Calculated properties

exchange reaction CrO2Cl2(g) + AlH3(g) → CrH(O)2Cl(g) + AlH2Cl(g)
functional: ωB97M-V//ωB97X-D3(BJ)
remark: not checked against measurements; a species has a lower, rearranged form
H(products) − H(reactants) at 298 K: -89.7 kJ mol⁻¹
reaction free energy ΔG at 100 °C and 1 bar: -99.0 kJ mol⁻¹
reaction free energy ΔG at 200 °C and 1 bar: -101.5 kJ mol⁻¹
reaction free energy ΔG at 300 °C and 1 bar: -104.0 kJ mol⁻¹
reaction free energy ΔG at 400 °C and 1 bar: -106.4 kJ mol⁻¹

gas-phase reaction Ru(EtCp)(dmpd) + Si(OH)4 → Ru(OSi(OH)3)(EtCp) + Hdmpd, second reactant: a molecular model of a silanol, in a model with no Si-H; surface modeled: silica; Hdmpd: 2,4-dimethyl-1,3-pentadiene, dmpd: 2,4-dimethylpentadienyl
functional: PBE0-D3(BJ)//ωB97X-D3(BJ)
remark: not checked against measurements; the new group bends back onto the metal, which a surface may not allow
H(products) − H(reactants) at 298 K: 154.5 kJ mol⁻¹

gas-phase oxidative addition NbCp(CO)3 + SiH4 → NbH(SiH3)Cp(CO)3
functional: PBE0-D3(BJ)//ωB97X-D3(BJ)
remark: the same calculation in ωB97M-V missed its lab check on transition metals' reaction enthalpies
H(products) − H(reactants) at 298 K: -111.6 kJ mol⁻¹

gas-phase reaction AsH2(OtBu) → AsH2(OH) + Me2C=CH2
functional: ωB97M(2)//PBE0-D3(BJ)
remark: not checked against measurements
molar enthalpy of reaction, Δ_rH_m, at 298 K: 66.5 kJ mol⁻¹

gas-phase reaction Mg(Me-amd)2 + H2O → Mg(OH)(Me-amd) + HMe-amd, Me-amd: N,N'-dimethylacetamidinato
functional: CCSD(T)//PBE0-D3(BJ)
remark: not checked against measurements
molar enthalpy of reaction, Δ_rH_m, at 298 K: 53.0 kJ mol⁻¹

gas-phase reaction SiH3OCH(CH3)2 → SiHOCH(CH3)2 + H2
functional: CCSD(T)//PBE0-D3(BJ)
remark: not checked against measurements
298 K enthalpy of reaction: 176.6 kJ mol⁻¹

gas-phase reaction V(NEtMe)4 → VH(NEtMe)3 + MeN=CHMe
functional: r2SCAN-D4//PBE0-D3(BJ)
remark: not checked against measurements
molar enthalpy of reaction, Δ_rH_m, at 298 K: 177.8 kJ mol⁻¹

gas-phase reaction WOBr4 + SiH4 → W(O)HBr3 + SiH3Br
functional: ωB97M-V//PBE0-D3(BJ)
remark: not checked against measurements
molar enthalpy of reaction, Δ_rH_m, at 298 K: -21.8 kJ mol⁻¹
ΔG (298 K, 1 bar): -31 kJ mol⁻¹
ΔG (500 K, 1 bar): -38 kJ mol⁻¹
ΔG (700 K, 1 bar): -45 kJ mol⁻¹

gas-phase reaction TaH5 + H2O → TaH4(OH) + H2
functional: ωB97M(2)//PBE0-D3(BJ)
remark: not checked against measurements
molar enthalpy of reaction, Δ_rH_m, at 298 K: -201.9 kJ mol⁻¹

gas-phase reaction Al(CH3CH(CH2)CH3)3 → Al(CH3CH(CH2)CH3) + CH3CH(CH3)CH2CH2CH(CH3)CH3
functional: r2SCAN+rVV10//PBE0-D3(BJ)
remark: not checked against measurements
298 K enthalpy of reaction: 157.7 kJ mol⁻¹

gas-phase abstraction Ru(C6H6)(chd) + Cl → Ru(cyclo[CH2CHCHCHCHCH])(C6H6) + HCl, chd: 1,3-cyclohexadiene
functional: ωB97M-V//ωB97X-D3(BJ)
remark: this method missed its lab check on transition metals' reaction enthalpies
H(products) − H(reactants) at 298 K: -78.3 kJ mol⁻¹
reaction free energy ΔG at 100 °C and 1 bar: -88.8 kJ mol⁻¹
reaction free energy ΔG at 200 °C and 1 bar: -91.8 kJ mol⁻¹
reaction free energy ΔG at 300 °C and 1 bar: -94.8 kJ mol⁻¹
reaction free energy ΔG at 400 °C and 1 bar: -97.8 kJ mol⁻¹

gas-phase reaction Al(acac)3 + H2O → Al(OH)(acac)2 + Hacac, acac: acetylacetonato
functional: r2SCAN-D4//PBE0-D3(BJ)
remark: not checked against measurements
molar enthalpy of reaction, Δ_rH_m, at 298 K: 81.0 kJ mol⁻¹

oxidative addition reaction W(CO)5 + HI → WHI(CO)5 in the gas phase
functional: r2SCAN-D4//ωB97X-D3(BJ)
remark: the same calculation in ωB97M-V missed its lab check on transition metals' reaction enthalpies
H(products) − H(reactants) at 298 K: -112.6 kJ mol⁻¹

the gas-phase reaction RuO4 + Si(OH)(OSiH3)3 → RuO3(OSi(OSiH3)3)(OH), second reactant: a molecular model of a lone silanol; surface modeled: silica
functional: PBE0-D3(BJ)//ωB97X-D3(BJ)
remark: not checked against measurements; a species has a lower, rearranged form
H(products) − H(reactants) at 298 K: 93.4 kJ mol⁻¹

the gas-phase ligand exchange IrF6 + Zn(C2H5)2 → Ir(C2H5)F5 + Zn(C2H5)F
functional: CCSD(T)//ωB97X-D3(BJ)
remark: not checked against measurements; strong spin-orbit coupling is left out
H(products) − H(reactants) at 298 K: -151.6 kJ mol⁻¹

gas-phase reaction SiCl3OCH(CH3)2 → CH3CHCH2 + SiCl3OH
functional: optB88-vdW//PBE0-D3(BJ)
remark: not checked against measurements
298 K enthalpy of reaction: 67.8 kJ mol⁻¹